First-principles data

PaCeSr2As4 [P2/m, No. 10] by r2SCAN+rVV10 -> μ_Ce 0.91 μB
MoTl2NaF6 [Fm-3m, No. 225] by r2SCAN+U -> μ_Mo 1.74 μB, μ_F 0.03 μB
In2PdSc6 [P-62m, No. 189] by DFT (r2SCAN) -> μ_Pd 0.07 μB, μ_In -0.06 μB
La8Ru2Zn [C2/m] by DFT (r2SCAN) -> μ_Ru 0.03 μB
AuPtFe2 [P4/mmm, No. 123] by DFT (r2SCAN) -> μ_Fe 3.23 μB, μ_Pt 0.39 μB, μ_Au 0.04 μB
NiFe4 [Fmmm, No. 69] by DFT (r2SCAN) -> μ_Ni 0.81 μB
GaCuLa2 [P4/mmm, No. 123] by DFT (r2SCAN) -> μ_La 0.04 μB
TcLiNaF6 [P-31c, No. 163] by DFT (r2SCAN) -> μ_Tc 1.74 μB, μ_F 0.07 μB